Simulation summary

amorphous InGaZnO₄ generated with a cooling rate of 270 K/ps, Ga atom (with a share of the trapped electrons; neighbours O at 1.83, 1.84 and 1.91 Å; nearest metal Ga at 2.45 Å; 1.44 Å from the defect) at an O vacancy (charge 0; the missing O was bonded to 1 In and 2 Ga; nearest metals Ga at 1.4 Å, Ga at 1.5 Å, In at 2.3 Å, In at 3.3 Å and In at 3.7 Å) | LAK ΔSCF on r2SCAN geometries (remark: not checked against measurements; a learned potential made the glass; includes a lasting rearrangement of the glass) | Ga 2p core-level binding energy shift relative to the Ga average in the defect-free film: -0.40 eV